Formula; Space group; System; Method; Remark; Result
Sr3BiAlO6; #14; (010)-oriented surface, top layer O, then SrBi, from the bulk band edges; r²SCAN; -; electron affinity 0.92 eV
BaFe2(PO4)2; #1; (001)-oriented surface, top layer half a layer of Ba, then O, P and 2 O, from the bulk band edges; HSE06; -; electron affinity 0.35 eV
AgGaSSe; #122; random solid solution; r²SCAN; -; "mean separation between nearest-neighbor silver and sulfur atoms 2.55 Å; mean separation between nearest-neighbor silver and selenium atoms 2.66 Å; mean separation between nearest-neighbor gallium and sulfur atoms 2.30 Å; mean separation between nearest-neighbor gallium and selenium atoms 2.41 Å"
Y2Mo0.5Ti1.5O7; #227; random solid solution; r2SCAN+U; -; "ΔE_mix 4.3 meV per atom; interaction parameter of mixing Ω_mix 0.125 eV per shared site; total spin moment per atom 0.09 μB per atom; mass density 5.20 g/cc; deviation from Vegard's law, (V − V_Vegard)/V_Vegard 0.1 %"
Rb2WO4; #12; (001)-oriented surface, top layer 2 O, then W, from the bulk band edges; HSE06; -; electron affinity 1.79 eV
rutile GeO2; -; (Si_{Ge} + V_{Ge}) complex; HSE06; "Si_Ge–v_Ge(-4) may not be converged; Si_Ge–v_Ge can rearrange into a lower defect"; "E(3-/4-) - E_VBM 2.12 eV; E_CBM - E(3-/4-) 1.62 eV"
GaN; -; (Cd_{Ga} + Ge_{Ga}) complex; r²SCAN; -; "binding energy Eb (Cd_{Ga}^0 + Ge_{Ga}^1+ -> (Cd_{Ga}–Ge_{Ga})^1+, positive if bound) 0.20 eV; binding energy Eb (Cd_{Ga}^1- + Ge_{Ga}^1+ -> (Cd_{Ga}–Ge_{Ga})^0, positive if bound) 0.53 eV"
Cu2Al2Te3Se; C2; interstitial H; HSE06; -; "E(1+/1-) - E_VBM 0.54 eV; E_CBM - E(1+/1-) 1.50 eV"
γ-BiB3O6; -; V_{O}, 4e (0.19, 0.53, 0.32), under optimal growth conditions for forming this defect; r2SCAN with HSE06 band edges; further charges may be stable; ΔHf (EF = E_VBM + Eg/2) 0.74 eV
orthorhombic-I HfO2; Pbca; (010) surface, ending in O over Hf, O and O; r²SCAN; -; O surface-atom displacement along the outward normal, referenced to the slab center -0.01 Å
Mg6GeO8; Fm-3m; interstitial O; r2SCAN with HSE06 band edges; -; "ZPL energy for hole capture by the -1 charge state 4.51 eV; Franck-Condon shift dFC for capture of a hole by a center of charge -1 2.42 eV; average phonon energy for hole capture in charge state -1 55 meV; lower limit on the Huang–Rhys factor for hole capture by a center of charge -1 43.8; classical barrier for nonradiative hole capture in charge state -1 0.45 eV; photoluminescence peak energy for radiative recombination of a valence-band hole with the defect in charge state -1 2.09 eV"
Zr2VFe3; R-3m; (10-11) surface, ending in half a plane of Fe over Zr; r²SCAN; -; Fe surface-atom displacement along the outward normal, referenced to the slab center -0.26 Å
GdTi0.375Al0.625O3; #62; random solid solution; HSE06; -; computed E_gap 2.37 eV
Cs3Tb2DyS6; C2/m; S vacancy, site 4i at 0.23 0 0.68, in the growth that favours it most; r2SCAN+rVV10 with HSE06 band edges; further charges may be stable; ΔHf (EF = E_VBM + Eg/2) -0.44 eV
zincblende MgTe; -; (210)-oriented surface, top layer half a layer of Mg, then Te, from the bulk band edges; HSE06; -; electron affinity 3.26 eV
B-Nb2O5; #15; (001)-oriented surface, top layer O, then O; r²SCAN; -; E_surf 0.88 J/m^2
B2 YAu; -; (111)-oriented surface, top layer Y, then Au; r²SCAN; -; electron work function 2.55 eV
ordered Ge0.25Si0.75; #115; (100)-oriented surface, top layer 2 Si, then GeSi, from the bulk band edges; r²SCAN; -; ionization potential 5.20 eV
InAsSe3; #36; Se_{As}; r2SCAN+rVV10 with HSE06 band edges; further charges may be stable; free-to-bound emission linewidth at 300 K (hole capture in charge state -1) 0.28 eV
Ba3Y2O6; #139; V_{O}, 8g site at (0, 0.5, 0.08); r2SCAN with HSE06 band edges; further charges may be stable; "number of unpaired electrons in the +2 charge state 0.00; number of unpaired electrons in the +1 charge state 1; number of unpaired electrons in the 0 charge state 0.00"
rutile SnO2; -; (Al_{Sn} + N_{O}) complex; HSE06; "N_O(+4) may not be converged; the host may rearrange around N_O(+4)"; binding energy Eb (Al_{Sn}^0 + N_{O}^4+ -> (Al_{Sn}–N_{O})^4+, positive if bound) 4.49 eV
Ba2BiIr3O12; #12; (001)-oriented surface, top layer O, then Ir; r²SCAN; -; electron work function 5.19 eV
MnAlSi; #107; N_{Si}; r2SCAN with HSE06 band edges; further charges may be stable; "E(1+/1-) - E_VBM 0.92 eV; E_CBM - E(1+/1-) 1.12 eV; E(1-/2-) - E_VBM 1.13 eV; E_CBM - E(1-/2-) 0.91 eV; E(2-/3-) - E_VBM 1.26 eV; E_CBM - E(2-/3-) 0.78 eV"
Zn2Si2AsP3; #5; V_{As}; r2SCAN with HSE06 band edges; -; PL band width W(300 K) for electron capture by the +1 state 0.26 eV